Task: estimate the r2SCAN+rVV10 result for W2Mo2S5Se3 [P3m1].
Answer: lattice parameter a 3.219 Å and c-axis length 25.44 Å

Task: estimate the HSE06 hybrid DFT result for the (100) face of ordered In0.5Al0.5P [Pmn2_1] (8.0 Å film).
Answer: CBM depth below vacuum 3.42 eV

Q: What does DFT (PBE) give for Nb substituting for Ti in Hf2ZrTi2N5 [C2/m] (1 in 6)?
A: The DOS near EF (about ±0.4 eV) is 0.368 states/eV per atom.

Task: estimate the DFT (PBE) result for a Ti_Sn center in SnAgSe2 [R-3m] (14.3% Ti).
Answer: DOS near EF (about ±0.4 eV) 0.308 states/eV per atom

Task: estimate the PET-OMat-S (machine-learned potential) result for ordered In0.5Al0.5N [P3m1].
Answer: highest phonon frequency at q = 0 for the cell used in the calculation 693.9 cm-1

Q: What does EAM (force field) give for the (010) face of Mo4Ti [Fmmm] (9.0 Å film)?
A: The surface energy per unit area is 2.00 J m⁻².

Task: estimate the MS2 result for vacancy-ordered double perovskite WRb2Cl6.
Answer: DOS near EF (about ±0.4 eV) 0.842 states/eV per atom

Q: What does PET-MAD-S 1.6 (machine-learned potential) give for an ultrathin sheet of SnGeBi2Sb2Te8?
A: The mixing energy relative to isostructural GeBiSbTe4 and SnBiSbTe4 sheets is -0.300 meV atom⁻¹.

Experimentally, bulk In2Ge2O7 (C2/m) has a band gap of 4.43 eV.
Task: estimate the HSE06 hybrid DFT result for the (110) face of monoclinic In2Ge2O7 (10.6 Å film).
Answer: calculated electronic band gap 3.16 eV

Q: What does r2SCAN meta-GGA give for delta-TiH2?
A: The DOS near EF (about ±0.4 eV) is 0.451 states/eV per atom.

Task: estimate the r2SCAN meta-GGA result for the (11-20) face of Co2LaGe [R-3m] (6.1 Å film).
Answer: work function Φ 3.38 eV

Q: What does DFT (PBEsol) give for Pb2Mo [P6_222]?
A: The lattice parameter a is 5.445 Å, the c-axis length is 7.546 Å, the ρ_calc is 13.12 g/cm^3, the nearest-neighbor distance averaged over all atoms is 2.953 Å and the shortest interatomic distance is 2.953 Å.

Task: estimate the DFT (PBEsol) result for a (010) film of KO3Cl (about 11 Å thick).
Answer: ionization potential (IP) 6.79 eV

Q: What does DFT (PBEsol) give for the (110) face of CrMo2 [I4/mmm] (8.7 Å film) (remark: doubtful)?
A: The DOS near EF (about ±0.2 eV) is 1.014 states/eV per atom.

Task: estimate the DFT (PBEsol) result for Ta substituting for Pb (site 2 of 2) in LiBiPb2O6 [R3] (1 in 6) (remark: doubtful).
Answer: substitution energy -6.67 eV

Q: What does vdW-DF-cx give for a Sb_Se center (next to 3 Ti) in SnTiSe4 [P-3m1] (1 in 16) (remark: doubtful: it includes the strain energy of another functional's geometry)?
A: The substitution energy is 1.72 eV.